Simulation summary

According to HSE06 ΔSCF on r2SCAN geometries, the (Cd(Ga) + Ga(i)) complex in wurtzite gallium mononitride (charge +2, atom: Cd with 5 N at 2.05 to 2.43 Å and 5 Ga at 2.40 to 2.62 Å, part of the defect) (remark: such values missed their lab check, which had only other elements) has a Cd 3d binding energy minus that of cadmium substituting for gallium in charge state -1 of 2.89 eV.